Calculated properties

When O6TiW2 (001) (space group Pbcn, orthorhombic) is calculated with r²SCAN, the ionization energy is 4.59 eV.
When Ba3F48GeP8 (101) (space group C2, monoclinic) is calculated with r2SCAN+rVV10, the ionization energy is 10.21 eV.
When HfO3Pb (100) (space group P21/c, monoclinic) is calculated with r²SCAN, the ionization energy is 4.90 eV.
We ran r2SCAN+rVV10 on the (001) surface of NbO(PO4) (space group P4/n) and found that its ionization energy is 9.20 eV.
We ran r2SCAN+U+rVV10 on CaCu3O4 (211) (space group Pm-3n, cubic) and found that its ionization energy is 5.45 eV.
We ran r²SCAN on AlBO4Rb2 (110) (space group F-43m, cubic) and found that its ionization energy is 3.31 eV.
When CdO5Zn4 (100) (space group Pna21, orthorhombic) is calculated with r²SCAN, the ionization energy is 5.73 eV.
We ran r²SCAN on Na2O2 (112) (space group I41/acd, tetragonal) and found that its ionization energy is 3.07 eV.
We ran r2SCAN+rVV10 on orthorhombic GaLiSe2 (010) and found that its ionization energy is 6.30 eV.
When K2PtTe3 (10-1) (space group C2/m, monoclinic) is calculated with r2SCAN+rVV10, the ionization energy is 3.82 eV.
We ran r²SCAN on AlGa2P3 (11-20) (space group P3m1, trigonal) and found that its ionization energy is 5.67 eV.
We ran r²SCAN on GdO6Rb3Sc2 (131) (space group C2/m, monoclinic) and found that its ionization energy is 3.47 eV.
We ran r²SCAN on ordered inverse spinel Mg2MnO4 (110) and found that its ionization energy is 5.77 eV.
We ran r²SCAN on HfO4Zr (114) (space group I41/a, tetragonal) and found that its ionization energy is 7.20 eV.
When the (111) surface of Rb2LiLaH6 (space group Fm-3m) is calculated with r²SCAN, the ionization energy is 3.57 eV.
When Cr2O3 (100) (space group Pbcn, orthorhombic) is calculated with r²SCAN, the ionization energy is 4.76 eV.
When AlF6In (100) (space group Fm-3m, cubic) is calculated with r²SCAN, the ionization energy is 9.26 eV.
When the (01-12) surface of CsBO2 (space group R-3c) is calculated with r²SCAN, the ionization energy is 4.03 eV.
We ran r²SCAN on Mn2O3 (310) (space group Pbcn, orthorhombic) and found that its ionization energy is 5.14 eV.
We ran r²SCAN on Ac2AgLiO4 (10-1) (space group P-1, triclinic) and found that its ionization energy is 3.74 eV.
When CaLi2N6Na2Si2Sr2 (010) (space group Cm, monoclinic) is calculated with r²SCAN, the ionization energy is 2.44 eV.
We ran r2SCAN+rVV10 on the (11-20) surface of Mg9Zn3As4Te6 (space group P3m1) and found that its ionization energy is 5.17 eV.
When FO2V (010) (space group P212121, orthorhombic) is calculated with r2SCAN+rVV10, the ionization energy is 8.16 eV.
We ran r²SCAN on Ga2GeO5 (10-1) (space group C2/c, monoclinic) and found that its ionization energy is 7.37 eV.
We ran r²SCAN on BrH2Sc (0001) (space group R-3m, rhombohedral) and found that its ionization energy is 4.38 eV.
When β-quartz O2Si (11-20) is calculated with r²SCAN, the ionization energy is 8.13 eV. Experiment gives O2Si (amorphous) an ionisation energy of 9.4 eV.
When O13Si3SrY4 (010) (space group P21/m, monoclinic) is calculated with r²SCAN, the ionization energy is 5.48 eV.
When Mg2Si2TeY2 (0001) (space group P63/mmc, hexagonal) is calculated with r2SCAN+rVV10, the ionization energy is 3.18 eV.
We ran r2SCAN+rVV10 on beta-CN2Sr (01-12) (space group R-3m, rhombohedral) and found that its ionization energy is 4.44 eV.
When AlCs2GaO8Ti2 (100) (space group P21, monoclinic) is calculated with r²SCAN, the ionization energy is 5.75 eV.
We ran r²SCAN on Al3O7Ta (-241) (space group P-1, triclinic) and found that its ionization energy is 7.66 eV.
We ran r²SCAN on Ba2(O2)2·H2O (100) (space group Fmm2, orthorhombic) and found that its ionization energy is 4.91 eV.